We ran r2SCAN meta-GGA on LaAgSbO (space group P4/nmm) and found that its field gradient Vzz (Sb) is -19.9 ×10²¹ V/m², its field gradient's asymmetry (Sb) is 0.00, its quadrupole coupling size (Sb) is 261 MHz, its highest NQR line (Sb) is 78.4 MHz, its field gradient Vzz (O) is 0.28 ×10²¹ V/m² and its field gradient's asymmetry (O) is 0.00.